First-principles data

Crystal; Symmetry; Method; Phonon-limited in-plane resistivity ρab at 300 K [μΩ cm]; Phonon-limited resistivity along the c axis at 300 K [μΩ cm]; Electron-phonon mass enhancement parameter λ; Average distance an electron travels between collisions at 300 K [nm]
trigonal RhIr2; #164; DFT (r2SCAN); 5.077; 5.607; 0.395; 8.332
rhombohedral GaAlNAs; #160; DFT (PBEsol); 43.83; 61.14; 0.379; 7.239